Calculated properties

compound, case, method, remark, activation barrier from the adsorbed reactant [eV]
reaction Ru(C2H5)Cp(CO)* → Ru(C2H5)(CO)* + (Cp)* on Ru(10-15), -, RPBE//rev-vdW-DF2, "the barrier may be too low, as DFT didn't follow the whole path; the barrier may be far too high, as the path may not begin at the reactant's lowest pose", 0.32
Cl–H bond scission in adsorbed HCl to give adatoms on carbon-precovered Mo(110) (5.3 C atoms/nm²), supercell area of 1.12 nm², rev-vdW-DF2, this method missed its lab check on clean surfaces' barriers; an adsorbed state may be short-lived; the layer has a lower arrangement that the search missed; the saddle is mainly another motion than the bond's breaking, 0.05